HSE06 gives orthorhombic lithium zinc fluoride (Li$_2$ZnF$_4$) (Imma) (temperature: 300) a maximum directional lattice thermal conductivity κ$_{lat}$ at T = 300 K (BTE with HSE06 force constants) of 4.45 W/mK, a Tr(κ$_L$)/3 of the isotope-pure crystal at 300 K from the phonon Boltzmann equation with HSE06 of 3.66 W/mK, a proportion of heat-carrying phonon scattering due to 4-phonon interactions at 300 K (Peierls-Boltzmann equation, HSE06 hybrid functional) of 11.9 %, a mean free path above which phonons carry half of the heat at 300 K (Boltzmann transport, HSE06) of 14.3 nm, an aa component of the lattice thermal conductivity tensor at 300 K (phonon Boltzmann equation, DFT-HSE06) of 3.13 W/mK and a lattice thermal conductivity κ$_b$ at 300 K from HSE06 BTE calculations of 4.45 W/mK.
HSE06 gives monoclinic Cs$_3$Nd(PO$_4$)$_2$ (P2$_1$/m) (temperature: 300) a maximum directional lattice thermal conductivity κ$_{lat}$ at T = 300 K (BTE with HSE06 force constants) of 0.98 W/mK, a Tr(κ$_L$)/3 of the isotope-pure crystal at 300 K from the phonon Boltzmann equation with HSE06 of 0.70 W/mK, a proportion of heat-carrying phonon scattering due to 4-phonon interactions at 300 K (Peierls-Boltzmann equation, HSE06 hybrid functional) of 15.6 %, a mean free path above which phonons carry half of the heat at 300 K (Boltzmann transport, HSE06) of 4.5 nm, an aa component of the lattice thermal conductivity tensor at 300 K (phonon Boltzmann equation, DFT-HSE06) of 0.48 W/mK and a lattice thermal conductivity κ$_b$ at 300 K from HSE06 BTE calculations of 0.98 W/mK.
HSE06 predicts that hexagonal barium gallium oxide (BaGa$_2$O$_4$) (P6$_3$) has a net magnetization of 0.0 μB/atom.
r2SCAN gives Sn8Te7Se (R3m) (temperature: 300) (remark: without scattering by electrons) a lattice contribution to the thermal conductivity at 300 K, maximized over direction (Boltzmann equation, r2SCAN functional) of 1.31 W/mK, an average lattice thermal conductivity κ$_L$ at 300 K without isotope scattering (Boltzmann transport equation, r2SCAN) of 1.25 W/mK, a lattice thermal conductivity along the a axis at 300 K from the Boltzmann transport equation with r2SCAN of 1.31 W/mK, a b-axis lattice thermal conductivity at 300 K from the Boltzmann transport equation with r2SCAN of 1.31 W/mK and a c-axis κ$_{lat}$ at 300 K from first-principles Boltzmann transport (r²SCAN) of 1.13 W/mK.
r2SCAN predicts that orthorhombic barium strontium oxide (BaSr$_3$O$_4$) (Cmmm) has a ρ of 5.29 g/cm^3, a formation energy with respect to competing phases of 26 meV atom⁻¹ and a cohesive energy of 5.24 eV/atom.
r2SCAN predicts that cubic Sc$_2$OsPb intermetallic (Fm$\bar{3}$m) has a shear modulus of 31 GPa and a modulus of elasticity of 85 GPa.
r2SCAN predicts that Co3Al2B2 (Cmmm) has a compression modulus of 206 GPa.
HSE06, on the structure from r2SCAN+U, of the electrons alone, at long wavelengths gives triclinic calcium molybdenum oxide (Ca$_2$Mo$_3$O$_8$) (P$\bar{1}$) a double refraction of 0.484 and an index of refraction of 2.135.
HSEsol predicts that monoclinic magnesium cadmium telluride (MgCd$_2$Te$_3$) (Cc) (remark: without LO-TO splitting) has a top zone-centre optical mode of 258 1/cm.
r2SCAN+U+rVV10 gives triclinic copper magnesium vanadium oxide (Cu$_3$MgV$_4$O$_{14}$) (P1) a shear modulus of 30 GPa and a modulus of elasticity of 79 GPa.
HSE06 gives orthorhombic CrVO4 (Cmcm) (temperature: 300) (remark: without scattering by spins) a maximum directional lattice thermal conductivity κ$_{lat}$ at T = 300 K (BTE with HSE06 force constants) of 29.96 W/mK, a Tr(κ$_L$)/3 of the isotope-pure crystal at 300 K from the phonon Boltzmann equation with HSE06 of 28.50 W/mK, an aa component of the lattice thermal conductivity tensor at 300 K (phonon Boltzmann equation, DFT-HSE06) of 29.96 W/mK, a lattice thermal conductivity κ$_b$ at 300 K from HSE06 BTE calculations of 26.73 W/mK and a lattice part of the thermal conductivity parallel to c at 300 K (Boltzmann transport theory, HSE06 hybrid DFT) of 28.37 W/mK.
r2SCAN predicts that MnSn2O6 (P42/mnm) (remark: the magnetic order is undecided) has a maximum local moment m$_{max}$ of 2.55 μB, a magnetization of 0.35 T and an E(lowest non-FM order) − E(FM) of 3 meV per magnetic atom.